PBEsol ΔSCF on r2SCAN+rVV10 geometries gives a Zr atom (in C6H17N2OZr; bonded to 2 N and O, and to 2 O of the surface) of the adsorbed product of the step O-Zr(NEtMe)3* + H2O → O-Zr(NEtMe)2(OH)* + HNEtMe (earlier: Zr(NEtMe)4 binds at O-H and loses NEtMe as HNEtMe) on hydroxylated monoclinic ZrO2(-111), with 4.5 bridging OH per nm² (coverage 0.75 per nm²) (remark: not checked against measurements; the product may have lower forms; less sure for a transition metal in a compound) a core-level Zr 3d5/2 binding-energy shift (relative to Zr bonded to 4 N in gaseous Zr(NEtMe)4) of 0.44 eV.

HSE06 ΔSCF on r2SCAN+rVV10 geometries predicts that a Zr atom (bonded to 4 Cl, and to 2 O of the surface) of intact adsorbed ZrCl4 on amorphous SiO$_2$ surface at a coverage of 4.1 OH per nm² (adsorbed at an areal density of 0.69/nm²) (remark: not checked against measurements; one small patch, and a learned potential made the glass; the surface is metastable, as it has a lower form; less sure for a transition metal in a compound) has a Zr 3d5/2 CLS relative to Zr coordinated to 4 Cl in an isolated ZrCl$_4$ molecule of -1.16 eV.

HSE06 ΔSCF on r2SCAN+rVV10 geometries predicts that a Zr atom (in C4H12N2Zr; bonded to 2 N, and to 3 O of the surface) of the adsorbed product of the step O-H* + O-Zr(NMe2)3* → (O)2Zr(NMe2)2* + HNMe2 (earlier: Zr(NMe2)4 binds at O-H and loses NMe2 as HNMe2) on hydroxylated α-Al2O3(0001), with 15.3 bridging OH per nm² (coverage 0.73 per nm²) (remark: not checked against measurements; the product may have lower forms; less sure for a transition metal in a compound) has a core-level Zr 3d5/2 binding-energy shift (relative to Zr bonded to 4 N in gaseous Zr(NMe2)4) of -0.30 eV.

r2SCAN ΔSCF on r2SCAN+rVV10 geometries gives a Zr atom (bonded to 4 I) of gaseous zirconium tetraiodide (ZrI4) (isolated molecule) (remark: its lab check passed, but lacked some of these elements; less sure for a transition metal in a compound) a Zr 3d5/2 CLS relative to Zr coordinated to 4 Cl in an isolated ZrCl$_4$ molecule of -1.28 eV, a Zr 3d5/2 BE shift, initial-state part (reference: Zr bonded to 4 Cl in gas-phase ZrCl$_4$) of -0.29 eV and a Zr 3d5/2 final-state shift (screening part only) vs. Zr bonded to 4 Cl in ZrCl$_4$(g) of -0.99 eV.